DFT results

Compound & Symmetry & Case & Method & Remark & Result \\
\hline
the gas-phase dissociative ionization e⁻ + Ta(NEt)Br3 → Ta(NEt)Br2⁺ + Br + 2 e⁻ & - & - & ωB97M-V//ωB97X-D3(BJ) & not checked against measurements & reaction threshold energy from thermochemistry at 0 K 11.82 eV \\
amorphous Si$_{3}$N$_{4}$ with surface densities of 4.3 NH$_{2}$ and 4.3 NH per nm² & - & tricarbonyl(trimethylenemethane)ruthenium adsorbed on a full inhibitor layer of benzotriazole (bound by benzotriazole + NH2* → C6H4N3* + NH3; 3.4 per nm²), in-plane cell area 1.16 nm² & transition-state theory on rev-vdW-DF2//r²SCAN+rVV10 & not checked against measurements; one patch of a glass that a learned potential made; the slab has a lower form; with estimated vibrations & log10 of the rate coefficient for molecular desorption in s⁻¹ at 150 °C 12.8 \\
amorphous HfO$_{2}$ film with Ti$_{3}$AlC(001) top and bottom electrodes & - & added Al atom (bonded to 1 O at 1.87 Å, 1 C at 2.07 Å and 1 Al at 2.83 Å; in the electrode's outer plane) at Al on Ti's site (in the electrode's outer plane) in a stack & LAK ΔSCF on r²SCAN geometries & atoms' shifts narrowly missed their lab check; one small model of the interface; the stack's own moments are left out & Al 2p XPS peak position in binding energy (E$_{F}$ = 0, calibrated to one measured peak) 73.73 eV \\
otherwise clean Si(001)-2×1, with one C atom just under the site & - & reaction Cl* + H* → HCl(g) (recombinative desorption) at neighbouring atoms of two dimers in one row (Si-Cl and Si-H), 2.36 nm² cell & r²SCAN+rVV10 & a bare dimer is flat rather than buckled in some state & d(Cl–H) at the TS (bond formed) 1.44 Å; TS bond length of the Si–H bond that is cleaved 2.19 Å; TS bond length of the Si–Cl bond that is cleaved 2.51 Å; lower bound on the imaginary mode frequency at the first-order saddle point 242 cm⁻¹ \\
gas-phase dissociative electron attachment e⁻ + V(OMe)2 → V(OMe) + OCH3⁻ & - & - & PBE0-D3(BJ)//ωB97X-D3(BJ) & not checked against measurements & reaction threshold energy from thermochemistry at 0 K 3.23 eV \\
cyclo[CH(SiI)CHCHCHCH]* on Ni/Si-terminated NiSi(111) & - & - & rev-vdW-DF2 & this method missed its lab check & formation energy referenced to gas-phase HI, SiH$_{4}$, CH$_{4}$ and H$_{2}$ 3.13 eV \\
Si(111) with an overlayer of SiO$_{2}$ & - & Si atom (bonded to 3 O at 1.62 to 1.66 Å and 1 Si at 2.55 Å; 1.4 Å from the defect's centre; 5.1 Å into the amorphous SiO2 from the interface) at an O vacancy (charge 0; 3.8 Å into the amorphous SiO2 from the interface) in a stack & HSE06 & one small model of the interface & ground-state Si partial charge from intrinsic atomic orbitals 1.40 e \\
the aqueous equilibrium [Fe(C6H5O7)(H2O)3] ⇌ [Fe(C6H5O7)(OH)(H2O)2]⁻ + H⁺ & - & ligand, in any protonation state: citrate & PBE0-D3(BJ)/SMD//B3LYP-D4 with no outer waters and a literature proton hydration energy & the same calculation in ωB97M-V/SMD missed its lab check; the method's mean absolute error on like measurements is 4.1 log units & dissociation constant (pKa, 25 °C) 5.3 \\
amorphous SiO$_{2}$ with 4.1 OH/nm² & - & reaction O-H* + (O)2Al(OiPr)* → (O)3Al* + iPrOH (later ligand exchange; following O-H* + AlMe2(OiPr) → O-AlMe(OiPr)* + CH4 and then O-H* + O-AlMe(OiPr)* → (O)2Al(OiPr)* + CH4; the grafted Al is bonded to two O, one OH and one Si of the surface), in-plane supercell area 1.45 nm² & ωB97M-V//r²SCAN+rVV10 & not checked against measurements; one patch of a glass that a learned potential made & reaction energy with products at infinite separation 2.44 eV; ΔE$_{r}$ at the best site identified, products at infinite separation 2.40 eV; reaction energy to the adsorbed products, before desorption 0.17 eV; E$_{des}$ (product) 2.27 eV \\
the fifth transition state in the aqueous cleavage of the Si-N bond of Si(CH3)(NH2)2-NHSiH3 (a cluster model of SiCN) by HF & - & 3 further explicit waters, etchant at 1 mol/L, associative path; at this point: H transfer & ωB97M-V/SMD//B3LYP-D4 & - & Wiberg index of the scissile Si–N bond to the leaving group 0.51; IAO-derived charge of the silicon center 1.69 e; net atomic charge of the leaving N from IAO population analysis -1.03 e \\
MgO(111) after surface hydroxylation, with 13.1 OH/nm² in bridging positions & - & surface Mg atom (bonded to 5 O, and to O of the adsorbate; 1.1 Å below the adsorbate-free surface's top heavy atom; one of 3 alike) beside the adsorbed product of the step OH* + CF3COOH → O2CCF3* + H2O, areal coverage of 1.09 per square nanometer & r²SCAN+rVV10 & the product may have lower forms & smallest bonded Mg–O distance 1.99 Å; longest Mg–O bond 2.09 Å; magnesium–oxygen bond distance to the adsorbate 2.22 Å \\
a-InGaZnO (In:Ga:Zn = 2:1:3) & - & O atom (bonded to 1 In, 2 Ga and 1 Zn at 1.96 to 2.28 Å), pristine structure from quench run 1 & LAK on r²SCAN geometries & such values missed their lab check; a learned potential made the glass & ¹⁷O NMR quadrupolar coupling parameter C_Q 1.95 MHz \\
Y-substituted polar orthorhombic HfO$_{2}$ with Y on 6.25% of cation sites and 1.56% of the O sites vacant to compensate it & - & one Hf$_{30}$Y$_{2}$O$_{63}$ quasi-random supercell as a single-domain (001) film, equibiaxial strain of +2%, Voigt axes set with 1 on the long axis and 3 on the polarization vector counted from the fluorite structure & r²SCAN & not checked against measurements & piezoelectric modulus e$_{33}$ -2.02 C m⁻²; piezoelectric modulus e$_{31}$ -3.43 C m⁻²; piezoelectric modulus e$_{32}$ -1.91 C m⁻²; piezoelectric modulus e$_{15}$ -0.68 C m⁻²; piezoelectric modulus e$_{24}$ 0.34 C m⁻² \\
reaction Ru(CH2CHCHCH2)(PhEt)(g) + 8/7 chd(g) → Ru(s) + PhEt(g) + 38/21 C6H6(g) + 15/7 H2(g) & - & PhEt: ethylbenzene, chd: 1,3-cyclohexadiene & CCSD(T) with measured sublimation enthalpies & - & ΔH(298 K) of reaction -1.36 eV \\
BO_ads → B_ads + O_ads on the (211) surface of iridium & - & - & RPBE//rev-vdW-DF2 & the barrier may be too low, as DFT didn't follow the whole path & intrinsic activation energy of the surface step, from the adsorbed reactant 1.53 eV \\
monoclinic hafnium oxide & P2$_{1}$/c & H in an interstitial position paired with a La atom occupying a Hf lattice site ($\mathrm{H_{i}}$–$\mathrm{La_{Hf}}$), μ$_{tot}$(q = 0) = 0 μB, μ$_{tot}$(q = -1) = 1 μB & r²SCAN & one charge is never the lowest (negative U); one charge would lose its carrier to a band & mass-weighted lattice relaxation ΔQ between the 0 and -1 charge states 1.94 amu^½ Å; peak atomic displacement for the 0/-1 charge-state pair 0.15 Å \\
a-InGaZnO (In:Ga:Zn = 2:1:1) & - & Zn atom (bonded to 4 O; 3.62 Å from the defect) at an O vacancy holding one H (charge -1; as H on metal; the missing O was bonded to 1 In, 1 Ga and 1 Zn; nearest metals Zn at 1.9 Å, In at 2.2 Å, Ga at 2.4 Å, Ga at 3.0 Å and Ga at 3.4 Å) & HSE06 on r²SCAN geometries & such values missed their lab check; a learned potential made the glass; metals trap two of the electrons, and in HSE06 such forms are almost never as stable as charge +1; includes a lasting rearrangement of the glass & ⁶⁷Zn quadrupole coupling C_Q (eQV_zz/h) 21.3 MHz \\
gas-phase reaction Ru(C6H6) + Si(NH2)4 → RuH(NHSi(NH2)3)(C6H6) & - & second reactant: a molecular model of an amino group; surface modeled: silicon nitride & transition-state theory with Eckart tunneling on ωB97M-V//ωB97X-D3(BJ) (ωB97X-V for some structures) & not checked against measurements; in ωB97M-V at 300 °C it's limited by collisions, so only an upper bound; another of the model's groups binds in the highest saddle, which may lie too low; needs a change of spin, so may be far slower; overstated, as the saddle lies below the reactants & decadic logarithm of the fraction of reactive collisions for the singlet pathway in the infinite-pressure limit at 100 °C 0.0; decadic logarithm of the fraction of reactive collisions for the singlet pathway in the infinite-pressure limit at 200 °C 0.0; decadic logarithm of the fraction of reactive collisions for the singlet pathway in the infinite-pressure limit at 300 °C -0.1; decadic logarithm of the fraction of reactive collisions for the singlet pathway in the infinite-pressure limit at 400 °C -0.5 \\
isolated neutral As–Xe diatomic system & - & putative electronic ground state & scalar-relativistic r²SCAN & - & HOMO energy at 0.7 Å -3.27 eV; HOMO energy at 0.8 Å -2.87 eV; HOMO energy at 0.9 Å -2.97 eV; HOMO energy at 1 Å -3.11 eV; HOMO energy at 1.1 Å -3.24 eV; HOMO energy at 1.2 Å -3.36 eV \\
a-InGaZnO$_{4}$ & - & In atom (bonded to 6 O; 3.64 Å from the defect) at an O vacancy holding one H (charge -1; as H on metal; the missing O was bonded to 2 In and 1 Zn; nearest metals In at 1.9 Å, Zn at 2.2 Å, In at 2.2 Å, Ga at 3.3 Å and Ga at 3.6 Å) & LAK on r²SCAN geometries & such values missed their lab check, which had only other elements; a learned potential made the glass; it may ionize in a larger cell; metals trap two of the electrons, and in HSE06 such forms are almost never as stable as charge +1; includes a lasting rearrangement of the glass & ¹¹⁵In quadrupolar coupling constant C_Q -200 MHz \\
gas-phase reaction GaMe3(C2H4) → GaMe3 + C2H4 & - & - & PBE0-D3(BJ) & a ligand is only loosely held & reactant Ga-C distance to the leaving group 2.772 Å; Wiberg-Mayer bond order to the leaving group (total) 0.20; Q$_{Bader}$(L), L = leaving ligand, reactant geometry 0.05 e; D$_{e}$ to unrelaxed fragments 35 kJ mol⁻¹ \\
gaseous ZnPh & - & name: phenylzinc & ωB97M-V//ωB97X-D3(BJ) & - & energy of the relaxed cation relative to the cation at the neutral geometry -0.13 eV; ΔE$_{relax}$ (anion, neutral geometry → anion geometry) -0.09 eV \\
clean (10$\bar{1}$0) face of GaN & - & reaction NH3(g) → NH2* + H* (dissociative adsorption; NH2 goes to the Ga atom and H to the N atom) at two bonded surface atoms (bare Ga and bare N), in-plane supercell area 1.32 nm² & r²SCAN+rVV10 & a state may be no true minimum & ΔZPE of reaction (separated reactants → product) 0.07 eV \\
gas-phase dissociative electron attachment e⁻ + iPrOH → iPr + OH⁻ & - & parent molecule: isopropanol & CCSD(T)//ωB97X-D3(BJ) & not checked against measurements & reaction threshold energy from thermochemistry at 0 K 2.24 eV \\
bare α-Al2O3(0001) & - & C atom (bonded to 3 H and C; C-C 1.49 Å) of intact adsorbed acetone, coverage 0.73 per nm² & HSE06 ΔSCF on r²SCAN+rVV10 geometries & less sure, as electrons probably drifted into a level that the hole pulls down & binding energy E$_{b}$ of the carbon 1s level with respect to the vacuum level of the surface without adsorbates (calibrated to one measured line) 291.88 eV \\
Mo & Im-3m & Ti-Ti pair (Ti on Mo's site), 108-site supercell, 4.47 Å apart, on lattice sites 4.46 Å apart, sharing 2 host neighbours & r²SCAN & - & relaxation volume change ΔV$_{rel}$ on pairing 0.1 Å3; largest displacement among the host lattice atoms 0.02 Å; Ti Bader charge 1.20 e; minimum Ti-Mo distance 2.74 Å; offset Δr(Ti) from the lattice site 0.00 Å \\
W(110) with 3.5 Br/nm² on the terrace & - & etch step *WBr2 + *Br → WBr3(g) (the W is an adatom, and takes Br from the terrace), 1.13 nm² slab cell & r²SCAN+rVV10 & not checked against measurements & activation energy barrier 1.19 eV; reverse barrier height referenced to the adsorbed products 0.26 eV \\
gas-phase dissociative ionization e⁻ + Zr(NH2)2(NMe2)2 → Zr(NH2)(NMe2)2 + NH2⁺ + 2 e⁻ & - & - & r²SCAN-D4//ωB97X-D3(BJ) & not checked against measurements & reaction threshold energy from thermochemistry at 0 K 15.09 eV \\
beta-gallium oxide & C2/m & C in an interstitial position ($\mathrm{C_{i}}$), in the lowest-energy configuration along its migration path & r²SCAN & a rival form or path lies close; not checked against measurements & relaxation volume in charge state +4 with the Fermi level at the valence band maximum 14.0 Å3; ΔV$_{rel}$ (q = +4, E$_{F}$ = E$_{C}$) 42.8 Å3 \\
Al(C2H5)2Cp adsorbed on Al/Ni-terminated NiAl(110) & - & - & detailed balance with unit sticking on optB88-vdW//rev-vdW-DF2 & the same calculation in rev-vdW-DF2 missed its lab check on binding energies; some starts fell apart, so it may be short-lived & log10(k$_{des}$/s⁻¹) at 200 °C 6.6; log10(k$_{des}$/s⁻¹) at 300 °C 8.8; log10(k$_{des}$/s⁻¹) at 400 °C 10.3 \\
[HfF$_{7}$]³⁻(aq) & - & capped trigonal prismatic, singlet & ωB97M-V/SMD//B3LYP-D4 with 12 explicit outer waters & - & sum of IAO charges on the outer-shell water molecules -0.68 e \\
an adatom of Au on free-standing monolayer PdSe2 (pentagonal) & - & - & rev-vdW-DF2 & - & q at E$_{F}$ = E$_{VBM}$ + E$_{g}$/2 0.00 e \\